Computed values

With PBE, we obtain for T′-phase Pr2CuO4 (+2.4% biaxial strain in the (001) plane, other dimensions held) a mean NN distance of 2.228 Å, a minimum distance from Cu to its nearest neighbors of 2.033 Å and a maximum first-shell Cu–neighbour separation r_max of 2.033 Å. Calculations on SrHfZn6Ge3 (space group P-6, #174) (+1.6% biaxial strain in the (0001) plane, other dimensions held) with PBEsol yield a mean NN distance of 2.640 Å, a minimum distance from Zn to its nearest neighbors of 2.545 Å and a maximum first-shell Zn–neighbour separation r_max of 3.001 Å. With PBEsol, we obtain for VZrTiN3 (space group P3m1) (+1.5% shear strain between [11-20] and [0001]) a mean NN distance of 2.105 Å, a minimum distance from V to its nearest neighbors of 2.066 Å and a maximum first-shell V–neighbour separation r_max of 2.109 Å. With PBEsol, we obtain for ordered Ti0.5Zr0.5O2 (space group P-4m2, #115) (on the lattice of HfZrO4) a mean NN distance of 2.008 Å and an average distance from the Ti site to its 4 nearest neighbors of 1.985 Å. Calculations on SrC2N2S2 (space group C2/c, #15) (-3% biaxial strain in the (001) plane, other dimensions held) with r2SCAN yield a mean NN distance of 1.515 Å, a minimum distance from S to its nearest neighbors of 1.613 Å and a maximum first-shell S–neighbour separation r_max of 1.613 Å. With r2SCAN, we obtain for an isolated sheet of TaTeSe (+2.4% uniaxial strain in its plane, at right angles to a shortest lattice vector, other dimensions held) a mean NN distance of 2.671 Å, a height difference Δz between the highest and lowest atoms of 3.781 Å, a minimum distance from Ta to its nearest neighbors of 2.600 Å and a maximum first-shell Ta–neighbour separation r_max of 2.834 Å. With LDA, we obtain for a sheet of Bi3SbSe6 a mean NN distance of 2.822 Å, a height difference Δz between the highest and lowest atoms of 6.923 Å, a unit-cell parameter a of 4.042 Å, a length of lattice vector b of 7.012 Å and an avg. 1NN shell distance (Se site) of 2.907 Å. With PBEsol, we obtain for GeCO4 (space group Cc) (on the lattice of SiCO4) a mean NN distance of 1.443 Å. With r2SCAN, we obtain for PtCu2Al3 (space group P4/mmm, #123) (+2.25% shear strain between [001] and [100]) a mean NN distance of 2.577 Å, a minimum distance from Pt to its nearest neighbors of 2.612 Å and a maximum first-shell Pt–neighbour separation r_max of 3.102 Å. Calculations on ordered Ba0.5Sr0.5Hf0.5Zr0.5O3 (space group P4/nmm, #129) (+3% shear strain between [001] and [110]) with PBEsol yield a mean NN distance of 2.222 Å, a minimum distance from Zr to its nearest neighbors of 2.052 Å and a maximum first-shell Zr–neighbour separation r_max of 2.111 Å. With PBE+D3(BJ), we obtain for CuSbS2 (space group Pmn2_1, #31) (on the lattice of CuSbSe2) a mean NN distance of 2.389 Å and an avg. 1NN shell distance (S site) of 2.559 Å. Calculations on MnFePd6 (space group P4/mmm) (on the lattice of MnFeNi6) with PBEsol yield a mean NN distance of 2.468 Å and an average distance from the Pd site to its 12 nearest neighbors of 2.475 Å.